Simulation summary

Li₇NbO₆ (R3, rhombohedral) by r²SCAN -> hole polaron level depth (ε_pol − E_VBM) 2.35 eV, EST (hole) 0.87 eV
Ba₃Nb₂O₇ (I4/mmm, tetragonal) by r²SCAN -> atomic volume 15 Å^3/atom
NiAgCd₂(110) surface (Fm-3m, cubic) by RPBE (remark: relaxed again to a volume 8% larger than its try's) -> DFT-RPBE CO adsorption energy -1.32 eV
W2Os3Ir3 (P21/m), (001) surface, slab: large by the study of adsorption in BEEF-vdW (on RPBE's structures) -> σ_BEEF-vdW(ΔE_ads(N)) 0.26 eV, σ_BEEF-vdW(ΔE_ads(O)) 0.16 eV, σ_BEEF-vdW(ΔE_ads(N) − ΔE_ads(O)) 0.29 eV
Pb₂As₂O₇ (C2/m, monoclinic) by r²SCAN -> atomic volume 17 Å^3/atom
beta-CdUO₄ by r²SCAN -> magnetization M 0.0 μ_B/atom
CaGeO₃ (R-3c, rhombohedral) by r²SCAN -> magnetization M 0.0 μ_B/atom
AgPH₂S (P-4, tetragonal) by r2SCANh -> magnetization M 0.0 μ_B/atom
Al₈V₇O₂₅(BO₃) (P1, triclinic) by HSE -> calculated band gap 2.2 eV
Cd₅ZnO₆ (C2/m, monoclinic) by r2SCAN (on a learned potential's structures, which DFT didn't relax again where its forces were small, with any size correction from that potential's own relaxations) -> migration energy for vacancy-mediated O diffusion along the most favorable pathway 1.11 eV
CuGe₂P₃ (Cc, monoclinic) by HSE06 with spin-orbit coupling -> HSE06 direct–fundamental gap difference including SOC 0.45 eV, HSE06 band gap reduction due to spin-orbit coupling 0.00 eV
LiInO₂ (R-3m, rhombohedral), interstitial H (Hᵢ) by derived from HSE06, and from a hydrogen-like model (on r2SCAN's band mass), and from the study of a defect (r2SCAN, against HSE06's band edges) -> formation energy of H⁺ with the Fermi level at the H donor level 1.83 eV
ordered Hg₀.₂₅Cd₀.₇₅In₂Se₄ (P-42m, tetragonal) by DD-r2SCANH with spin-orbit coupling -> calculated band gap 1.9 eV
InMoAs₂₂Te₁₂Se₂₄ (P1, triclinic) by r2SCAN+rVV10 -> atomic volume 26 Å^3/atom
RuSbI (P2₁3, cubic) by r2SCAN+rVV10 -> formation energy from the elements -0.1 eV per atom
LuY₉Co₈Al₆ (Pm, monoclinic) by r²SCAN -> formation energy from the elements -0.3 eV per atom
Be2B2O5 (C2) by HSE -> atomic volume 7 Å^3/atom
Ti₂₉N₃₁ (P-1, triclinic) by r²SCAN -> shear modulus G 194 GPa, Young's modulus of elasticity 474 GPa
Cu₅Sb₂ (R-3m, rhombohedral) by r²SCAN -> shear modulus G 7 GPa, Young's modulus of elasticity 21 GPa
PdRuIr₂Te₈ (P2₁/m, monoclinic) by r2SCAN+rVV10 -> magnetization M 0.0 μ_B/atom
Zr₂ON₂ (Fddd, orthorhombic) by r²SCAN -> formation energy from the elements -2.2 eV per atom
La₂Au (Pnma, orthorhombic) by GGA-PBEsol -> shear modulus G 14 GPa, Young's modulus of elasticity 38 GPa
AgMgBeAlTe₄ (Pc, monoclinic), carriers: holes by HSE06 with spin-orbit coupling where it matters, at 300 K -> HSE06 hole DOS mass 0.56 m0
Ag7Nb8O24 (R3) by r²SCAN -> formation energy from the elements -2.1 eV per atom
BaVO₂(AsO₄) (P2₁/c, monoclinic) by r2SCAN, of the electrons alone, at long wavelengths -> birefringence δ 0.142, refractive index n 1.889
BaLuAgTe₃ (Cmcm, orthorhombic) by r2SCAN+rVV10 -> bulk modulus B0 42 GPa
ThRu₂P₂ (Pnma, orthorhombic) by r²SCAN -> shear modulus G 117 GPa, Young's modulus of elasticity 293 GPa
GaV₃O₈ (Cm, monoclinic) by r2SCAN+U+rVV10 (remark: the magnetic order is undecided) -> largest local moment 0.86 μ_B, magnetization 0.17 T, FM stabilisation energy against the most favourable competing order 1 meV per magnetic atom
Li₇Nb₉O₁₈ (P6₃/mmc, hexagonal) by r²SCAN -> elongation of the Wulff shape 1, flatness of the Wulff polyhedron 1.27, area fraction of the dominant facet family in the Wulff shape 32 %, average surface energy of the equilibrium crystal shape 1.62 J/m^2, formation energy of a 5 nm nanoparticle -2.481 eV per atom, sphericity Ψ of the equilibrium particle shape 0.96
Ba₄Pm₂Cu₅TaO₁₄ (P4/mbm, tetragonal) by r²SCAN -> bulk modulus B0 117 GPa
Ta₃O (C2/m, monoclinic) by r²SCAN -> atomic volume 15 Å^3/atom
L12 HfAl₃ by r²SCAN -> density ρ 6.43 g/cm^3, cohesion energy 4.69 eV per atom, electronic DOS g(EF) 0.41 per eV per atom; vs experiment: HfAl3 (I4/mmm): density = 6.31 g/cm³ (X-ray)